Formula  Symmetry  Functional  Result
Nd4MnOSe6  No. 186  r2SCAN  rms displacement of Nd along c at 298 K 0.097 Å; r.m.s. amplitude of thermal vibration of Nd transverse to the c-axis at T = 298 K 0.125 Å; rms displacement of Mn along c at 298 K 0.118 Å; r.m.s. amplitude of thermal vibration of Mn transverse to the c-axis at T = 298 K 0.119 Å; rms displacement of O along c at 298 K 0.089 Å; r.m.s. amplitude of thermal vibration of O transverse to the c-axis at T = 298 K 0.088 Å
SrFe2OS2  No. 59  r2SCAN  root-mean-square displacement of strontium atoms along a at 298 K 0.085 Å; √⟨u_b²⟩ of Sr at 298 K 0.109 Å; rms displacement of Sr along c at 298 K 0.104 Å; root-mean-square displacement of iron atoms along a at 298 K 0.090 Å; √⟨u_b²⟩ of Fe at 298 K 0.102 Å; rms displacement of Fe along c at 298 K 0.101 Å
SrNi2V2O8  No. 110  r2SCAN+U  rms displacement of O along c at 298 K 0.090 Å; r.m.s. amplitude of thermal vibration of O transverse to the c-axis at T = 298 K 0.089 Å
Ti5Ga3  No. 193  r2SCAN  rms displacement of Ti along c at 298 K 0.074 Å; r.m.s. amplitude of thermal vibration of Ti transverse to the c-axis at T = 298 K 0.076 Å; rms displacement of Ga along c at 298 K 0.089 Å; r.m.s. amplitude of thermal vibration of Ga transverse to the c-axis at T = 298 K 0.069 Å
WCl6  No. 164  r2SCAN+rVV10  rms displacement of W along c at 298 K 0.136 Å; r.m.s. amplitude of thermal vibration of W transverse to the c-axis at T = 298 K 0.129 Å; rms displacement of Cl along c at 298 K 0.170 Å; r.m.s. amplitude of thermal vibration of Cl transverse to the c-axis at T = 298 K 0.168 Å
BaS3  No. 41  r2SCAN+rVV10  root-mean-square displacement of barium atoms along a at 298 K 0.160 Å; √⟨u_b²⟩ of Ba at 298 K 0.144 Å; rms displacement of Ba along c at 298 K 0.138 Å; root-mean-square displacement of sulfur atoms along a at 298 K 0.165 Å; √⟨u_b²⟩ of S at 298 K 0.152 Å; rms displacement of S along c at 298 K 0.150 Å
La2MgO2Se2  P-4m2  r2SCAN  rms displacement of Se along c at 298 K 0.096 Å; r.m.s. amplitude of thermal vibration of Se transverse to the c-axis at T = 298 K 0.103 Å
CaMgVO4F  C2/c  r2SCAN  root-mean-square displacement of calcium atoms along a at 298 K 0.116 Å; √⟨u_b²⟩ of Ca at 298 K 0.078 Å; rms displacement of Ca along c at 298 K 0.172 Å; root-mean-square displacement of magnesium atoms along a at 298 K 0.082 Å; √⟨u_b²⟩ of Mg at 298 K 0.082 Å; rms displacement of Mg along c at 298 K 0.081 Å